First-principles data

- gold iridium fluoride (AuIrF8) (C2): PBE net magnetic moment μ 0.20 μB per atom
- thallium cobalt manganese oxide (TlCoMn3O8) (P-3m1): r2SCAN+rVV10 site magnetic moment (max.) 2.53 Bohr magnetons, μ0M 0.00 T, energy gain of the FM state over the most stable alternative spin configuration -6 meV per magnetic atom
- Rb3AlC8Cl6 (P1): r2SCAN+rVV10 volume per atom 21.9 Å³ per atom
- Cs2Al2U3O13 (R-3m): r2SCAN+U calculated bandgap energy 2.31 eV